Simulation summary

[B3LYP] LT-TiPtGe: computed smallest direct gap = 2.961 eV
[r2SCAN+rVV10] HfSiO4 (Cmmm), under uniaxial strain of -1.5% in the [001] direction: computed smallest direct gap = 2.323 eV